Calculations on a Si atom (bonded to 4 F, and to O of the surface) of intact adsorbed SiF4 on bare monoclinic HfO2(001) (coverage 0.95 per nm²) with r2SCAN ΔSCF on r2SCAN+rVV10 geometries (remark: its lab check passed, but had no case like this; the surface is metastable, as it has a lower form; at best metastable, as a reacted form is lower; a bond of the surface opens) yield an E_B(Si 2p3/2) (adsorbate-free surface E_vac = 0, calibrated to one experimental line) of 110.15 eV.

Calculations on an O atom (bonded to 2 In and 1 Ga; 3.50 Å from the defect) at an O vacancy with one H 3.6 Å away (charge -1; as H on metal; the missing O was bonded to 3 In and 1 Ga; the metals nearest to the vacant site are Ga at 1.3 Å, In at 1.7 Å, In at 2.6 Å, In at 2.6 Å and In at 3.7 Å) in amorphous In-Ga mixed oxide with a molar In-to-Ga ratio of 3:1 with HSE06 on r2SCAN geometries (remark: such values missed their lab check; a learned potential made the glass; metals trap two of the electrons, and in HSE06 such forms are almost never as stable as charge +1) yield a ¹⁷O quadrupolar coupling constant C_Q of 5.85 MHz.

Calculations on wurtzite AlN with 16.7% Mg and 16.7% Hf on the cation sublattice ((0001) film, -3% biaxial strain, one Al₃₂Mg₈Hf₈N₄₈ SQS, lowest-barrier unconstrained switching path found, 48 f.u.) with r2SCAN+rVV10 yield a V_TS per cation of 22.24 Å^3, a (c/a)_TS of 1.661 and a calculated band gap E_g (at the transition state) of 2.57 eV.

With transition-state theory on RPBE//r2SCAN+rVV10, we obtain for the etch step (*Si)2(*SiH)Si(NH2) + HF(g) + HF(g) → (*Si)2SiF(NH2) + *SiH2 + HF(g) (HF breaking the Si-Si dimer bond, with a second HF as the proton's relay) on Si(100)-(2×1) saturated with coadsorbed NH₂ and H (one of each per dimer, NH₂ in a same-side arrangement along the row) (simulation cell of 1.18 nm²) (remark: r2SCAN+rVV10 missed its lab check on barriers; a higher saddle may lie on the way; the relay never takes the proton) a log10 of the rate constant in s⁻¹ for reaction from the adsorbed state at 25 °C of -14.2, a log10 of the rate constant in s⁻¹ for reaction from the adsorbed state at 250 °C of -1.8 and a log10 of the rate constant in s⁻¹ for reaction from the adsorbed state at 600 °C of 4.9.

With harmonic transition-state theory on optB88-vdW//rev-vdW-DF2, we obtain for the reaction Co(tmeda)Cl2* → CoCl2* + tmeda* on Si-terminated CoSi2(111) precovered with 8.1 H per nm² (1.49 nm² cell, tmeda: tetramethylethylenediamine) (remark: the same calculation in rev-vdW-DF2 missed its lab check on clean surfaces' barriers; the layer has a lower arrangement that the search missed; may be too fast, as any rise to the separated fragments isn't counted) a log10 of the reactive sticking coefficient at 300 °C, neglecting site blocking by the layer of 0.0.

With HSE06 hybrid DFT, we obtain for N on O's site next to Y on Hf's site in HfSiO4 (space group I41/amd) (charge 0, spin 1, about Cs symmetry) (remark: such values missed their lab check; not corrected for spin contamination) a spin-spin dipolar zero-field splitting parameter D of 45584 MHz and an unsigned ZFS E value (electron spin dipolar term only) of 157 MHz.

Calculations on Ag at the coincidence interface of Ir(111) with Ti-terminated TiN(111) (one solute atom per 1.02 nm², matched at 16:13 surface cells, rotated by 13.9°, TiN strained by 0.8% and 0.8%) with DFT (PBEsol) (remark: not checked against measurements; an idealized interface, with no sites tried inside the TiN) yield an impurity segregation energy from substitutional solution in bulk iridium, energetically most favourable site (negative if bound) of -0.35 eV.

With r2SCAN on HSE06 geometries, we obtain for a Ga atom occupying a Hf lattice site adjacent to a Si atom occupying a Hf lattice site in HZO (space group Pc) (polar orthorhombic phase, Hf and Zr in alternate (001) planes, charge 0, spin 1/2, about C1 symmetry, nucleus: Zr with 7 O at 2.04 to 2.33 Å, 3.45 Å from the atom with the most spin) (remark: a lower, rearranged state exists) a net unpaired spin inside the atomic Voronoi polyhedron of -0.002 electrons.

With B2GP-PLYP-D3(BJ)//ωB97X-D3(BJ), we obtain for the gas-phase ion-pair formation e⁻ + NbF5(OMe2) → NbF5⁻ + Me2O⁺ + e⁻ (remark: not checked against measurements) a thermodynamic energy threshold E_thr at 0 K of 9.02 eV.

With PBEsol on HSE06 geometries, we obtain for a Cl atom occupying an O lattice site adjacent to a Si atom occupying an Al lattice site in alpha-alumina (charge +1, spin 1/2, about C1 symmetry, nucleus: O with 1 Si at 1.68 Å and 3 Al at 1.88 to 2.12 Å, 1.68 Å from the atom with the most spin) (remark: this charge is never the stable one) an isotropic ¹⁷O HFCC of -101 MHz, a ¹⁷O dipolar hyperfine coupling T (A∥ = a_iso + 2T) of -8.11 MHz, an e²qQ/h for ¹⁷O of -2.61 MHz and a net unpaired spin inside the atomic Voronoi polyhedron of 0.056 electrons.

Calculations on the reaction B-N + CH3OH → B-OCH3 + H-N of one molecule with one B-N bond in amorphous SiBCN with 8% H (modelled as Si28B24N54C8H10) (at one 1.44 Å bond picked as typical, with the attacked B bonded to 2 N and 1 C, and the leaving N to 2 B and 1 Si at angles of 117° and 121° to the bond) with r2SCAN+rVV10 (remark: barely checked against measurements; the glass is a bond-switching model; this glass's gap and easiest reactions may be those of defects; probably about 0.2 eV too low, to judge by coupled cluster on molecules; the attacked bond doesn't fully break; counted from a lower form of the glass) yield a ΔE‡ (relative to the separated gas molecule and glass) of 1.16 eV.

With r2SCAN meta-GGA, we obtain for an O atom (bonded to 4 In; 3.27 Å from the defect) at interstitial H (charge +1; as a hydroxyl; nearest metals In at 2.5 Å, Ga at 2.6 Å, In at 2.6 Å, Ga at 2.8 Å and In at 2.8 Å) in amorphous In-Ga mixed oxide with a molar In-to-Ga ratio of 2:1 (remark: such values missed their lab check; a learned potential made the glass) a ¹⁷O quadrupolar coupling constant C_Q of 4.10 MHz and an electric field gradient asymmetry parameter of 0.35.

Calculations on the reaction Al(N(CH3)2)2* → Al(N(CH3)2)* + N(CH3)2* on Al/Cu-terminated θ-CuAl2(101) with rev-vdW-DF2 (remark: this method missed its lab check; the surface itself rearranges) yield a transition-state energy relative to the adsorbed reactant of 0.39 eV.

Calculations on cubic ZnS (F-43m) doped with Ga on 3.12% of the Zn sites (8.0×10²⁰ cm⁻³) (neutral dopants in a periodic supercell, undoped r2SCAN lattice parameters, without SOC) with TASK on r2SCAN geometries (remark: not checked against measurements) yield a VBM shift upon doping, with host-core alignment of -0.015 eV, a remaining spectral weight at the top of the valence band of 99 %, a Ga contribution to the valence band maximum of 0.2 % and a VBM spin splitting (minority − majority) of 0.015 eV.

With DFT (PBEsol), we obtain for the band of the rock of CH3 bonded to Al (the lower in wavenumber of 2 such; one mode per cell) at the reacting site after the step AlHMe2 → AlMe2* + H* on clean (110) surface of molybdenum (in-plane cell area of 1.1 nm²) (remark: not checked against measurements; the product may have lower forms) an integrated IR absorption intensity per cell, polarised along the surface normal of 0.1 km/mol.

With transition-state theory with Eckart tunneling on PBE0-D3(BJ)//ωB97X-D3(BJ), we obtain for the gas-phase reaction WH₃Cl₃ + H₂ → WH₄Cl₂ + HCl (remark: the same calculation in ωB97M-V missed its lab check on rates; a lower saddle may exist) a log10 k at 100 °C (high-pressure limit, k in cm³ molecule⁻¹ s⁻¹) of -28.4, a log10 k at 200 °C (high-pressure limit, k in cm³ molecule⁻¹ s⁻¹) of -24.8, a log10 k at 300 °C (high-pressure limit, k in cm³ molecule⁻¹ s⁻¹) of -22.5 and a log10 k at 400 °C (high-pressure limit, k in cm³ molecule⁻¹ s⁻¹) of -20.8.

With BEEF-vdW on rescaled rev-vdW-DF2 geometries, we obtain for an N-atom adlayer on NiSi(010) (Ni/Si-terminated) (b < a < c, N coverage 10.4 nm⁻²) (remark: the same calculation in rev-vdW-DF2 missed its lab check on pure metals) an average binding energy per N with μ_N = E(NH₃, g) − (3/2) E(H₂, g), negative if exothermic of 0.30 eV.

Calculations on an O atom (bonded to 3 In; 2.65 Å from the defect) at an O vacancy holding one H (charge +1; as H on metal; the missing O was bonded to 4 In; nearest metals In at 1.9 Å, In at 2.4 Å, In at 2.4 Å, In at 2.8 Å and Zn at 3.5 Å) in amorphous In-Zn mixed oxide with a molar In-to-Zn ratio of 2:1 with r2SCAN meta-GGA (remark: such values missed their lab check; a learned potential made the glass) yield a ¹⁷O quadrupolar coupling constant C_Q of 4.36 MHz and an electric field gradient asymmetry parameter of 0.87.

Calculations on the wet-etch step in which HF in water breaks the Ge-Si bond of the SiGe cluster model Ge(SiH₃)(OH)₂-SiH₃ (6 additional explicit H₂O, etchant at 1 mol L⁻¹, associative reaction path) with ωB97M-V/SMD//B3LYP-D4 (remark: this method missed its lab check; the change with temperature is unreliable; ωB97M-V's barriers for Ge and SiGe are far above those from measured etch rates) yield a Gibbs free energy barrier at 80 °C (largest rise from the reactants or any preceding minimum) of 158.1 kJ mol⁻¹ and a log10 of the Eyring rate constant per bond (s⁻¹) at 80 °C and 1 M etchant of -10.5.

Calculations on a single Mg_ad on W(110) + 0.5 ML O (2×1 adlayer in 3-fold hollows) (reactive adsorption included) with RPBE (remark: the same calculation in r2SCAN+rVV10 missed its lab check; it reacts with the surface, and a lower structure may well be missing) yield an energy released on adsorbing a free atom from vacuum (positive if exothermic) of 1.29 eV.

Calculations on an In atom (bonded to 5 O; to 6 O without the defect; 2.50 Å from the defect) at an O vacancy with two H 2.2 and 4.7 Å away (charge +2; as one H on metal and a hydroxyl; the missing O was bonded to 2 In, 1 Ga and 1 Zn; the metals nearest to the vacant site are Zn at 2.0 Å, Ga at 2.1 Å, In at 2.5 Å, In at 2.9 Å and Ga at 3.2 Å) in amorphous In-Ga-Zn oxide (In:Ga:Zn = 1:2:1) with r2SCAN meta-GGA (remark: not checked against measurements; a learned potential made the glass; without the cell's charged background, about 0.2 eV higher per unit of positive charge; with the core hole its sign may differ) yield an initial-state indium 1s core-electron binding energy minus its mean value in the film without defects of 0.53 eV and an In 1s binding energy shift without final-state effects, relative to the same atom in the absence of the defect of 0.47 eV.

With HSE06 on r2SCAN geometries, we obtain for an O atom (bonded to 3 Ga; 3.91 Å from the defect) at an O vacancy (charge +2; the missing O was bonded to 3 Ga; nearest metals Ga at 1.8 Å, Ga at 2.3 Å, Ga at 2.4 Å, Ga at 2.5 Å and In at 3.5 Å) in amorphous In-Ga mixed oxide with a molar In-to-Ga ratio of 1:5 (remark: such values missed their lab check; a learned potential made the glass; the sign means little, as η is near 1) a ¹⁷O quadrupolar coupling constant C_Q of 4.60 MHz.

Calculations on the reaction Ir(cod)(Cp)* → Ir(cod)* + (Cp)* on Ir(100) (cod: 1,5-cyclooctadiene) with harmonic transition-state theory on rev-vdW-DF2 (remark: this method missed its lab check on barriers; DFT didn't follow the whole path) yield a log10 of the forward rate constant in s⁻¹ at 200 °C of 10.1, a log10 of the forward rate constant in s⁻¹ at 300 °C of 10.4, a log10 of the forward rate constant in s⁻¹ at 400 °C of 10.7, a log10(k_rev/s⁻¹) at 300 °C, per site at unit coverages of -23.9 and a log10 of the reaction probability per incident gas molecule at 300 °C of 0.0.

With r2SCAN+rVV10, we obtain for the band of the symmetric N-H stretch of weakly hydrogen-bonded NH2 bonded to Hf and Si (one mode per cell) at the reacting site before the step N-HfCl2(NH2)* + NH3 → N-HfCl(NH2)2* + HCl (earlier: HfCl4 binds at N-H and loses Cl as HCl, then NH3 replaces the grafted group's Cl with NH2, releasing HCl) on β-Si₃N₄(0001) surface terminated with 6.0 NH₂ and 6.0 NH per nm² (in-plane cell area of 1.5 nm²) (remark: not checked against measurements) an integrated IR absorption intensity per cell, polarised along the surface normal of 1.0 km/mol.

With DFT (PBEsol), we obtain for adsorbed atomic S on the (0001) surface of Ru (space group P63/mmc) (unreconstructed, with the B step (close-packed, with a triangular microfacet), on the vicinal (01-19) surface with terraces 10.5 Å wide on average, between A and B steps in turn, one S per 8.1 Å of step, with S in the terrace's middle, in an fcc hollow, bonded to 3 Ru of the terrace) (remark: converged only to about 0.04 eV) a WF shift vs. the pristine surface of 0.03 eV.

Calculations on V on In's site in ZnInGaO4 (space group R3m) (ordered model, charge +1, 1 unpaired electron) with DFT (PBEsol) (remark: sensitive to a small gap between the defect's levels) yield an on-site spring constant k_min of vanadium in the most compliant direction of 12.6 eV/Å², an intermediate principal on-site spring constant k_mid of vanadium of 16.4 eV/Å² and an on-site IFC of V (stiffest axis) of 18.6 eV/Å².

Calculations on an O atom (bonded to 1 Ga and 3 Zn at 1.87 to 2.13 Å) in amorphous In-Ga-Zn oxide (In:Ga:Zn = 2:1:3) (defect-free, quenched sample 5) with r2SCAN meta-GGA (remark: such values missed their lab check; a learned potential made the glass) yield a ¹⁷O quadrupolar coupling constant C_Q of -3.09 MHz and an electric field gradient asymmetry parameter of 0.51.

With DD-PBE0 on HSE06 geometries, we obtain for an Al atom occupying a Ge lattice site adjacent to an Al atom occupying a Ge lattice site in rutile germanium dioxide (space group P4₂/mnm) (charge 0, spin 1, about Cs symmetry, nucleus: Ge with 6 O at 1.83 to 1.97 Å, 1.97 Å from the atom with the most spin) (remark: the isotropic part lacks core polarization) an isotropic hyperfine coupling A_iso of the ⁷³Ge nucleus of 4.12 MHz and a ⁷³Ge dipolar hyperfine constant T (A∥ = a_iso + 2T) of 0.15 MHz.

Calculations on a N atom occupying an O lattice site adjacent to a Zr atom occupying a Si lattice site in quartz (silica) (space group P3₂21) (charge +2, spin 1/2, about C1 symmetry, nucleus: O with 1 Si at 1.63 Å and 1 Zr at 1.91 Å, 2.76 Å from the atom with the most spin) with PBEsol on HSE06 geometries yield an isotropic ¹⁷O HFCC of -4.58 MHz, a ¹⁷O dipolar hyperfine coupling T (A∥ = a_iso + 2T) of -4.17 MHz, an e²qQ/h for ¹⁷O of -2.56 MHz and a net unpaired spin inside the atomic Voronoi polyhedron of 0.028 electrons.

With ωB97M-V//ωB97X-D3(BJ), we obtain for the gas-phase reaction MoO(OH)₃Cl + H₂O → MoO(OH)₄ + HCl a quantum tunnelling correction factor at 100 °C from the Eckart model for the highest transition state of 1, a quantum tunnelling correction factor at 200 °C from the Eckart model for the highest transition state of 1, a quantum tunnelling correction factor at 300 °C from the Eckart model for the highest transition state of 1 and a quantum tunnelling correction factor at 400 °C from the Eckart model for the highest transition state of 1.

Calculations on interstitial K in tetragonal BaTiO3 (space group P4mm) with HSE06 hybrid DFT (remark: the perfect host is probably unstable at 0 K; a lower state may be missing; this method missed its lab check) yield a maximum stable charge state, q_max of 1 e and a lowest stable charge state of 0.00 e.

With r2SCAN meta-GGA, we obtain for an O atom (bonded to 3 In and 1 Zn; 3.14 Å from the defect) at an O vacancy holding one H (charge -1; as H on metal; the missing O was bonded to 4 In; nearest metals In at 2.0 Å, In at 2.0 Å, In at 2.5 Å, In at 2.5 Å and Zn at 3.4 Å) in amorphous oxide with a metal composition of In:Ga:Zn = 10:1:1 (remark: not checked against measurements; a learned potential made the glass; it may ionize in a larger cell; metals trap two of the electrons, and in HSE06 such forms are almost never as stable as charge +1; without the cell's charged background, about 0.2 eV higher per unit of positive charge; with the core hole its sign may differ) an initial-state oxygen 1s core-electron binding energy minus its mean value in the film without defects of 0.43 eV and an O 1s binding energy shift without final-state effects, relative to the same atom in the absence of the defect of -0.09 eV.